DFT results

optB88-vdW gives Au2AgSn2 (P-3m1) (with the lattice vectors of Pd2AgSn2) (remark: doubtful) a D(E) averaged from about 0.2 eV below to about 0.2 eV above EF of 0.334 states/eV per atom.

r²SCAN-L predicts that Ba2RuRhGe2 (P-4m2) has a D(E) averaged from about 0.2 eV below to about 0.2 eV above EF of 0.576 states/eV per atom.

r2SCAN predicts that NiZnGa (Imma) has a D(E) averaged from about 0.2 eV below to about 0.2 eV above EF of 0.339 states/eV per atom.

HSE06+D3(BJ) gives La2IrNi (R3m) a D(E) averaged from about 0.2 eV below to about 0.2 eV above EF of 0.725 states/eV per atom.

HSE06 predicts that ZnLa3O (Pm-3m) (remark: doubtful) has a D(E) averaged from about 0.2 eV below to about 0.2 eV above EF of 0.554 states/eV per atom.

HISS predicts that TiMoGe4 (Cmmm) has a D(E) averaged from about 0.2 eV below to about 0.2 eV above EF of 0.303 states/eV per atom.

PBEsol predicts that BaAg2GaS4 (I-42m) has a D(E) averaged from about 0.2 eV below to about 0.2 eV above EF of 0.371 states/eV per atom.

r²SCAN+SOC gives YNiAuZn (R3m) (+2.25% biaxial strain in the (0001) plane) a D(E) averaged from about 0.2 eV below to about 0.2 eV above EF of 0.539 states/eV per atom, a Fermi velocity averaged over the Fermi surface of 5.372 10⁵ m/s, a strain energy per atom of 9.017 meV per atom and an average in-plane stress (tensile positive) of 3.456 GPa.